r2SCAN gives the (11-20) surface of Ba4Zn2In (R-3m) (8.6 Å film) a mean nearest-neighbour (NN) spacing of 3.423 angstrom, a slab thickness between the outermost nuclei of 5.950 angstrom and a separation of the closest pair of atoms of 3.264 angstrom.